Computed values

Compound & Symmetry & Theory & Result \\
\hline
Li2Ba6Pb3(P4O13)2(P2O7)2 & P-1 & r2SCAN shifted to the HSE06 gap & zero-frequency electronic refractive index 1.70; high-frequency dielectric constant 2.90; 589 nm refractive index 1.72; birefringence Δn at long wavelengths 0.012; optical birefringence at 589 nm 0.013; constringence 54 \\
LaY$_2$Mg & P4mm & r2SCAN & formation energy per atom -0.03 eV/atom \\